With r²SCAN, we obtain for an O-on-C substitution in 3C-SiC in F-43m, #216 (charge +2) a direction-independent on-site spring constant k of oxygen of 8.5 eV/Å².